First-principles data

crystal, system, functional, remark, C_Q(¹⁷O) [MHz]
low-density a-InGaZnO4 model with ρ = 5.53 g·cm⁻³, "O atom (bonded to 2 In and 2 Zn; 3.79 Å from the defect) at interstitial H (charge -1; as a hydroxyl; nearest metals Zn at 2.3 Å, In at 2.6 Å, Zn at 2.9 Å, In at 2.9 Å and Ga at 2.9 Å)", LAK on r2SCAN geometries, "such values missed their lab check; a learned potential made the glass; metals trap two of the electrons, and in HSE06 such forms are almost never as stable as charge +1", 1.69